* Si(111), with one CH3 on each top Si atom, surface C atom (bonded to 2 H and Si, and to Ru of the adsorbate; 0.1 Å above the adsorbate-free surface's top heavy atom) beside reacted RuO4 (split into HORu (with H from the slab, on C) and 3 × O (on Si)), coverage 0.87 per nm²: HSE06 ΔSCF on r2SCAN+rVV10 geometries (remark: its lab check passed, but had no case like this; other products may be lower) core-level C 1s binding energy (from the vacuum level of the adsorbate-free surface, calibrated to one measured line) 287.08 eV
* aqueous cleavage of the Ga-O bond of Ga(OH)2(H2O)-OSn(OH)3 (a cluster model of an oxide of In, Ga, Zn or Sn, such as IGZO or ITO) by oxalic acid, 1 M etchant, 3 more waters treated explicitly, bond from the metal to the incoming group forms first: ωB97M-V/SMD//B3LYP-D4 (remark: this method missed its lab check; includes the metal's uptake of water; the metal may hold too few waters; forms with a further bridge, which can be much lower, were left out) electronic energy of the reactant complex relative to the separated reactants -176.3 kJ/mol, electronic energy of the third transition state relative to the separated reactants (Ga-O breaks) -176.9 kJ/mol
* CH₃CH₂I* → CH₃CHI* + H* step on an Ru(0001) slab with 1.9 chd per nm² already adsorbed, 1.59 nm² cell, chd: 1,3-cyclohexadiene: harmonic transition-state theory on RPBE//rev-vdW-DF2 (remark: only an estimate, as no saddle converged; further bonds break past the saddle) log10 of the forward rate constant in s⁻¹ (200 °C) -2.6, log10 of the forward rate constant in s⁻¹ (300 °C) 0.2, log10 of the forward rate constant in s⁻¹ (400 °C) 2.1
* alpha-Al₂O₃ in R3̄c, #167, Ir interstitial defect, global-minimum configuration found for each charge state: HSE06 (remark: the supercell may bias an open shell's anisotropy; not checked against measurements) slope of the formation energy with tensile biaxial strain in the (001) plane (charge +2, Fermi level at the valence band top) -221 meV/%, slope of the formation energy with tensile strain under uniaxial stress along [100] (charge +2, Fermi level at the valence band top, minimum over orientations) -104 meV/%, slope of the formation energy with tensile strain under uniaxial stress along [100] (charge +2, Fermi level at the valence band top, maximum over orientations) -59 meV/%
* pristine Mo(110) after an uptake of 1.2 Cl atoms nm⁻², recoil ejection of MoCl from the surface, kick along the outward normal to the group MoCl as a whole with ligands that it shared with its neighbours, which has 10 Mo-Mo and 2 Cl-Mo bonds to the surface and whose Mo lies 1.92 Å below the highest atom, 0.84 nm² cell at 0 K: r2SCAN+rVV10 on r2SCAN geometries (remark: the same calculation in r2SCAN missed its lab check on differences between elements' cohesive energies) frozen-atom removal energy (to take neutral MoCl far away with every atom frozen) 8.77 eV
* Al₂Cu in I4/mcm, #140, Os diffusion by exchange with a vacancy, substitutional on the Al site, paired with V_Al: optB86b-vdW on r2SCAN geometries (remark: not checked against measurements) solute-vacancy binding energy (positive if they attract) 0.24 eV
* bare monoclinic HfO2(001), F atom (bonded to 2 Hf of the surface; one of 2 alike) of reacted XeF2 (split into Xe (on Hf) and 2 × F (on Hf)), coverage 0.95 per nm²: r2SCAN+rVV10 (remark: the surface is metastable, as it has a lower form; other products may be lower) shortest bond length F-Hf (to the surface) 2.10 Å, longest bond length F-Hf (to the surface) 2.16 Å, height above the adsorbate-free surface's top heavy atom 0.2 Å
* transition state of the gas-phase silylation Pt(acac)2 + SiHCl3 → Pt(SiCl3)(acac) + Hacac, singlet path, step 1 of 2; Hacac: acetylacetone (enol), acac: acetylacetonate: ωB97X-D3(BJ) H-O distance (bond that the reaction forms) 2.43 Å, H-O Mayer bond order (bond that the reaction forms) 0.00
* gaseous B(O)H, name: hydridooxoboron: binary-encounter-Bethe (BEB) theory on G0W0 levels//ωB97X-D3(BJ) (remark: not checked against measurements) electron energy at the peak of the ionization cross section 87 eV
* zinc-blende GeSi, Pd-for-Si substitution, an ordered alloy, charge -1, spin 1/2, about C1 symmetry, nucleus: Ge with 3 Si at 2.36 to 2.40 Å and 1 Pd at 2.39 Å, 2.39 Å from the atom with the most spin: HSE06 (remark: not the lowest state that a search found; the ground state is unsure; sensitive to the k-mesh; rough, as it's sensitive to the k-mesh; the isotropic part lacks core polarization) isotropic ⁷³Ge hyperfine coupling a -28.7 MHz, axial ⁷³Ge hyperfine coupling b (A∥ = a + 2b) -4.51 MHz
* O vacancy near the a-Al₂O₃/monolayer-MoS₂ interface, 3.8 Å deep in the a-Al₂O₃ layer measured from interface 2, bonded to 3 Al: HSE06+D3(BJ) (remark: one site in one model) net spin moment (charge state +1) 1 μB, shortest distance across the vacancy, Al-Al (charge state +1) 3.23 Å, largest Hirshfeld spin of one atom, on Al (charge state +1) 0.44 μB
* GaAlAs2 (P-4m2) with Si on 6.25% of the Al sites (6.8×10²⁰ cm⁻³), ordered alloy, periodic array of neutral dopants, at the undoped r2SCAN lattice, no spin-orbit coupling: LAK on r2SCAN geometries (remark: not checked against measurements; the sampled k-points may miss some valleys) Fermi level above the conduction band edge (undoped host with as many electrons in jellium) 0.388 eV
* α-cristobalite SiO₂(101) surface with a single-silanol density of 4.9 nm⁻², reaction O-H* + V(NEtMe)4 → O-V(NEtMe)3* + HNEtMe (first ligand exchange), A = 1.63 nm² per surface cell: HSE06-D3(BJ)//r2SCAN+rVV10 (remark: r2SCAN+rVV10 missed its lab check on barriers; a barrierless path may exist; a higher saddle may lie on the way; the saddle covers only a later part of the step) activation barrier (from the start of the path) 0.13 eV, transition-state energy (relative to the separated reactants) -1.15 eV
* InP in F-43m, ordered alloy with Al on 1 of 8 In sites, neutral In7AlP8 cell of symmetry F-43m, in tension along [111], other stresses relaxed: r2SCAN transverse strain (along [1-10], at 15% tensile strain) -2.0 %, transverse strain (along [1-10], at 16.3% tensile strain) -2.0 %, transverse strain (along [1-10], at 17.5% tensile strain) -2.0 %, transverse strain (along [1-10], at 18.8% tensile strain) -1.9 %, transverse strain (along [1-10], at 20% tensile strain) -1.8 %
* CNTi₂ in I4₁/amd, #141, Mn interstitial defect, ordered alloy: RPBE on r2SCAN geometries (remark: not checked against measurements) solution energy (against bulk Mn) 6.16 eV
* In-Ga-Zn oxide (amorphous, 1:2:1 metal atomic ratio), In atom (bonded to 5 O; 3.56 Å from the defect) at interstitial H (charge -1; as H on metal; nearest metals Zn at 1.6 Å, Ga at 1.9 Å, Ga at 3.0 Å, Ga at 3.1 Å and Ga at 3.2 Å): r2SCAN (remark: such values missed their lab check, which had only other elements; a learned potential made the glass; usually not the lowest form at this charge) quadrupole coupling C_Q of ¹¹⁵In 184 MHz, field-gradient asymmetry η 0.62
* HfO₄Zr in Pc, #7, C-for-O substitution, C1-symmetry defect of charge +3 at a 4-fold coordinated oxygen site, polar orthorhombic structure with alternating (001) layers of hafnium and zirconium: PBEsol at r2SCAN's lattice mean distance from C to 2 O neighbours (for the defect's C) 1.388 Å
* a-InZnO (In:Zn = 1:3), O atom (bonded to 3 In and 1 Zn; 2.89 Å from the defect) at an O vacancy (charge +2; the missing O was bonded to 2 In and 2 Zn; nearest metals Zn at 2.3 Å, Zn at 2.4 Å, In at 2.5 Å, In at 2.6 Å and Zn at 2.9 Å): HSE06 on r2SCAN geometries (remark: such values missed their lab check; a learned potential made the glass) quadrupole coupling C_Q of ¹⁷O 3.50 MHz
* Si(OEt)4 adsorbed on bare Ta(110), coverage 0.81 per nm², intact: r2SCAN+rVV10 (remark: at best metastable, as a reacted form is lower in r2SCAN+rVV10) net Bader charge on the adsorbate -1.17 e, work function change on adsorption -1.58 eV
* SiO₂/Si(110), Si dangling bond (backed by two O and one Si) with B in place of the Si (charge 0; 1.0 Å into the amorphous SiO2 from the interface; nearest its centre are B at 0.0 Å, O at 1.4 Å and O at 1.4 Å) in a stack: PBEsol on HSE06 geometries (remark: atoms' shifts narrowly missed their lab check; one small model of the interface) initial-state O 1s binding-energy shift caused by the defect (one atom 1.4 Å from the defect's centre, the lower in value of 2 sorts there) 0.34 eV, initial-state O 1s binding-energy shift caused by the defect (one atom 1.4 Å from the defect's centre, the higher in value of 2 sorts there) 0.42 eV, initial-state Si 2p binding-energy shift caused by the defect (one atom 2.1 Å from the defect's centre) 0.02 eV, initial-state Si 2p binding-energy shift caused by the defect (mean over 2 atoms 2.8 Å from the defect's centre) 0.17 eV, initial-state O 1s binding-energy shift caused by the defect (one atom 3.2 Å from the defect's centre) 0.02 eV, initial-state O 1s binding-energy shift caused by the defect (one atom 3.3 Å from the defect's centre) 0.06 eV
* cleavage of iodine from surface-bound SiF₂I₂, with SiF₂I and I both staying adsorbed, on Mo₅Si₃(110) terminated by silicon: RPBE//rev-vdW-DF2 (remark: the reactant is unbound in this method, so this means little) activation barrier from the adsorbed reactant 0.18 eV
* amorphous Si₃N₄ at surface coverages of 4.3 nm⁻² for NH₂ and 4.3 nm⁻² for NH, band of the torsion of NH2 bonded to Si (mixed with the wag of NH2 bonded to Si; one mode per cell) at the reacting site after the step N-H* + HfCl4 → N-HfCl3* + HCl, in-plane cell area of 1.2 nm²: r2SCAN+rVV10 (remark: such values missed their lab check in r2SCAN+rVV10; one small patch, and a learned potential made the glass; the product may have lower forms; less sure, as it couples to atoms that were held) harmonic wavenumber 724 cm-1, harmonic wavenumber with D in place of H 521 cm-1
* AlH3(N(CH3)3) adsorbed on Al-terminated RuAl(100) precovered with 2.5 Me-amd per nm², 1.61 nm² cell, Me-amd: N,N'-dimethylacetamidinate: optB88-vdW//rev-vdW-DF2 (remark: the same calculation in rev-vdW-DF2 missed its lab check on clean surfaces; the clean surface's cell may differ in width) change in adsorption energy from the clean surface (positive if weaker) 0.40 eV
* monoclinic (P21/c) Hf0.75Zr0.25O2 with Ba on 6.25% of the cation sites and compensating vacancies on 3.12% of the O sites, stress-free, one quasi-random Hf23Zr7Ba2O62 cell: PBEsol (remark: not checked against measurements) energy relative to the polar Pca21 phase -29.5 meV per formula unit
* amorphous SiOCN (hydrogen content 11 at.%, cell composition Si₄₀O₄₀N₁₈C₁₀H₁₄), reaction Si-O + HBr → Si-Br + H-O of one molecule with one Si-O bond, lowest located in a site search for this bond type: r2SCAN+rVV10 (remark: this method missed its lab check on reaction energies; the glass is a bond-switching model) reaction energy (from the free gas and the empty glass, negative if favourable) -0.36 eV
* solid Re(C10H8N)(CO)3 (C10H8N has SMILES C1=C[N-]C(=C2C=CC=C2)C=C1), molecular solid, P21/c, 4 f.u. per primitive cell: rev-vdW-DF2 (remark: this method missed its lab check on differences between like compounds; this functional's sublimation energies depend on the pseudopotentials) static sublimation energy (no vibrations) 121.5 kJ/mol, sublimation enthalpy at 298 K 115.8 kJ/mol, energy to separate the crystal into unrelaxed molecules 126.1 kJ/mol, energy change of a free molecule on relaxing from its shape in the crystal -4.6 kJ/mol
* monoclinic O₂Zr, vacancy-Nb pair (v_O–Nb_Zr), charge -2, spin 1/2, on the O site with 4 Zr at a mean 2.21 Å, about C1 symmetry, nucleus: Zr with 6 O at 2.08 to 2.26 Å, 3.2 Å from the atom with the most spin: HSE06 (remark: hardly checked against measurements for such a metal; the isotropic part lacks core polarization) axial ⁹¹Zr hyperfine coupling b (A∥ = a + 2b) 1.70 MHz
* clean GaP(110), etch step *GaF + HF(g) → *GaF-F + H (on 1 P) (HF splitting its H-F bond; once the site has reacted with 1 HF), surface area of 1.25 nm² per cell: HSE06-D3(BJ)//r2SCAN+rVV10 (remark: not checked against measurements; other bonds change too; the product isn't quite the equation's) reaction energy (from the separated reactants to the product) -0.84 eV
* wurtzite Al₀.₆₇Sc₀.₃₃N(0001) capacitor with short-circuited W(110) electrodes, 8 cation planes thick, ordered alloy with zigzag chains of the rarer cation, bcc W strained to fit the film, abrupt single-domain model, with 1 N added for each outermost cation at its top interface, polarized away from the top interface, planes counted from the interface that the polarization points away from: r2SCAN+rVV10 (remark: not checked against measurements; an electrode reconstructed) out-of-plane polar cation-anion offset in cation plane 1 0.43 Å, out-of-plane polar cation-anion offset in cation plane 2 0.46 Å, out-of-plane polar cation-anion offset in cation plane 3 0.46 Å, out-of-plane polar cation-anion offset in cation plane 4 0.46 Å, out-of-plane polar cation-anion offset in cation plane 5 0.46 Å, out-of-plane polar cation-anion offset in cation plane 6 0.46 Å
* 4H-SiC (P63mc) with Se on 6.25% of the C sites (3.0×10²¹ cm⁻³), periodic array of neutral dopants, site beside 4 Si (hexagonal), at the undoped r2SCAN lattice, site symmetry 3m, no spin-orbit coupling: HSE06 on r2SCAN geometries (remark: not checked against measurements; the structure may be peculiar to so small a cell; another form is close in energy, and other methods may prefer it; the conduction band edge is ill-defined) shift on doping of the fourth-lowest level into which the conduction band edge splits 0.309 eV, spectral weight of the fourth-lowest level into which the conduction band edge splits 26 %
* Cu in Fm3̄m, #225, Ag randomly substituted for Cu, 25.0 defects per 100 lattice sites: r2SCAN on PBEsol geometries rough share of the projected density of states at the Fermi level (on Cu) 78 %, rough share of the projected density of states at the Fermi level (on Ag) 22 %
* Co(tmeda)Cl2 adsorbed on Co/Si-terminated CoSi(100) precovered with 3.8 I per nm², 1.56 nm² cell, tmeda: tetramethylethylenediamine: optB88-vdW//rev-vdW-DF2 (remark: the same calculation in rev-vdW-DF2 missed its lab check on clean surfaces; the search may have missed a lower arrangement of the layer) adsorption energy (negative if bound) -2.69 eV